Calculated properties

r²SCAN predicts that Lu2Sc2In2O in Fmmm has a DOS near EF (about ±0.4 eV) of 0.401 states/eV per atom.
rVV10 predicts that a P_Te center (site 1 of 2) in NbMo3Se6Te2 in P3m1, #156 (1 of 8 replaced) has a DOS near EF (about ±0.4 eV) of 0.410 states/eV per atom.